According to DFT-r2SCAN, orthorhombic KIn(SeO3)2 (Pnma) has an average vibrational frequency of the potassium atoms of 138 cm⁻¹, an average vibrational frequency of the indium atoms of 164 cm⁻¹, an average vibrational frequency of the selenium atoms of 254 cm⁻¹ and an average vibrational frequency of the oxygen atoms of 422 cm⁻¹.